Calculations on NaLi3Zn2Ge2Se8 in P1 with GGA-PBEsol yield a mean nearest-neighbour (NN) distance of sodium for a coordination number of 4 of 2.819 Å.